With r²SCAN, we obtain for KCO₂H in Cmcm a calculated lowest direct band-gap energy E_dir of 4.796 eV.
Calculations on n = 3 Ruddlesden–Popper Sr₄Ti₃O₁₀ ((110) plane strained biaxially by -0.8%) with GGA-PBEsol yield a calculated lowest direct band-gap energy E_dir of 2.140 eV.
Calculations on CaMnF6 in R-3m (on the lattice of SrMnF6) with HSE06 yield a maximum local spin moment of 2.667 μB.
With GGA-PBEsol, we obtain for rutile vanadium dioxide in P4₂/mnm an average DOS within approximately ±0.2 eV of the Fermi level of 0.507 states/eV per atom, a spin polarization around the Fermi energy of 82.80 % and a maximum local spin moment of 0.802 μB.
With r²SCAN, we obtain for rock-salt rubidium iodide in Fm3̄m an isotropic shear modulus μ (Hill approximation) of 5.52 GPa, a VRH Young's modulus of 14.19 GPa, an elastic modulus C11 of 27.60 GPa, an elastic modulus C12 of 2.76 GPa, an elastic modulus C44 of 2.98 GPa and a Poisson's ratio from the Hill-averaged bulk and shear moduli of 0.286. As measured, RbI (Fm-3m) has a shear modulus of 4.9 GPa (polycrystal, 298 K), a Young's modulus of 13.04 GPa (NaCl structure, polycrystal, 298 K, Voigt-Reuss-Hill average of single-crystal constants, from single-crystal elastic constants), a C11 of 25.6 GPa (rock-salt, single crystal, 300 K), a C12 of 3.7 GPa (NaCl structure, single crystal, 298 K, adiabatic, ultrasonic), a C44 of 2.9 GPa (single crystal, 298 K, adiabatic) and a Poisson's ratio of 0.298 (rock salt, 300 K, Hill average of measured single-crystal constants, ultrasonic pulse).
Calculations on MgB in R-3m with PET-OMAD-S (machine-learned potential) yield an isotropic shear modulus μ (Hill approximation) of 78.02 GPa, a VRH Young's modulus of 184.8 GPa, an elastic modulus C11 of 293.2 GPa, an elastic modulus C12 of 31.36 GPa, an elastic modulus C13 of 20.41 GPa and an elastic modulus C33 of 175.1 GPa.
With r²SCAN, we obtain for GaBP₂ in P3m1 ((101̄0) plane strained biaxially by +0.8%) a volume per atom of 16.0 Å³ per atom.
Calculations on Al2PAs in R3m with GFN1-xTB (tight binding) yield an elastic modulus C44 of 29.42 GPa, a Poisson's ratio from the Hill-averaged bulk and shear moduli of 0.290, a Vickers hardness (empirical model) of 5.071 GPa, a longitudinal sound velocity vl (polycrystalline) of 6.056 km s⁻¹, a speed of sound (shear waves, polycrystal) of 3.294 km s⁻¹ and an elastic Debye temperature θD of 393.8 K.